DFT results

| Compound | Symmetry | Functional | Remark | Result |
|---|---|---|---|---|
| BiIrMg4 | No. 15 | DFT-r2SCAN | - | average Bader volume per Mg atom 9.1 Å³; average Bader volume per Ir atom 46.8 Å³; average Bader volume per Bi atom 63.9 Å³ |
| TlLi3 | No. 225 | DFT-r2SCAN | - | interband part of Im ε(ω) at a photon energy of 3 eV 14; interband part of Im ε(ω) at a photon energy of 5 eV 2.9 |
| CrPdAgO4 | No. 74 | r2SCAN+U | - | zz component of the Ag electric-field-gradient tensor in its principal axis system -3.10 ×10²¹ V/m²; EFG asymmetry parameter η at the Ag site 0.00; zz component of the Cr electric-field-gradient tensor in its principal axis system -3.28 ×10²¹ V/m²; EFG asymmetry parameter η at the Cr site 0.87; Cr quadrupolar coupling constant C_Q (absolute value) 11.9 MHz; maximum chromium nuclear quadrupole resonance (NQR) frequency 6.66 MHz |
| Sn4AgSe8 | No. 166 | r2SCAN+rVV10 | - | bare Drude plasma energy 2.72 eV; lowest bare plasma energy over all polarisations 2.13 eV; lowest volume plasmon energy E_p 1.00 eV; onset of interband transitions 0.46 eV; width of the transparency window above the plasmon 0.00 eV; solar absorptance of an opaque sample 70 % |
| AlRh2Hf2 | No. 71 | DFT-r2SCAN | - | spectral extent of optical hyperbolicity 0.00 eV; avg. Im ε_inter for λ from 800 to 2500 nm 33 |
| CrN6H18I7 | C2/m | r2SCAN+U+rVV10 | - | conduction-band effective mass 4.00 m0 |
| SnCoLu | No. 62 | DFT-r2SCAN | - | C44 53.4 GPa; C55 58.5 GPa; C66 54.6 GPa |
| LiHgVO4 | P-421m | r2SCAN+rVV10 | - | shortest V–O distance 1.69 Å; shortest Li–O distance 1.97 Å; shortest Hg–O distance 2.00 Å |
| BeRu2Ta | No. 225 | DFT-r2SCAN | - | volume 13.5 Å^3/atom |
| NaCrGe2O6 | C2/c | r2SCAN+U | - | zz component of the Na electric-field-gradient tensor in its principal axis system 1.10 ×10²¹ V/m²; EFG asymmetry parameter η at the Na site 0.34; Na quadrupolar coupling constant C_Q (absolute value) 2.78 MHz; maximum sodium nuclear quadrupole resonance (NQR) frequency 1.41 MHz; zz component of the Cr electric-field-gradient tensor in its principal axis system -0.82 ×10²¹ V/m²; EFG asymmetry parameter η at the Cr site 0.95 |
| NiZn2F6 | No. 12 | r2SCAN+U | - | magnetic moment per atom 0.00 Bohr magnetons per atom |
| Ni2PdF8 | C2/m | r2SCAN+U | - | avg. spin mag. moment per Ni (own + induced) 2 μB |
| BaO6 | No. 15 | DFT-r2SCAN | - | number of electrons in occupied 5p states per Ba atom 6.0; mean energy of the filled barium 5p states measured from the valence band edge -12.18 eV; number of electrons in occupied 2p states per O atom 4.0; mean energy of the filled oxygen 2p states measured from the valence band edge -5.15 eV |
| DyPm2Li3Te6 | No. 12 | r2SCAN+rVV10 shifted to the HSE06 gap | 4f levels left out | theoretical energy difference ΔE (absorption onset minus band gap) 1.27 eV; direct absorption onset at α = 10 μm⁻¹ 2.73 eV; direct contribution to the absorption coefficient at 589 nm 0.00 per μm; ideal PCE at 0.5 μm absorber thickness (direct transitions only) 5.0 % |
| Ag6Zn3Ga2 | P-1 | DFT-r2SCAN | - | average Bader volume per Ag atom 17.9 Å³; average Bader volume per Zn atom 14.0 Å³; average Bader volume per Ga atom 15.6 Å³ |
| C18H16Cl4N2O2 | No. 2 | DFT-HSE06 | - | theoretical bandgap 2.51 eV |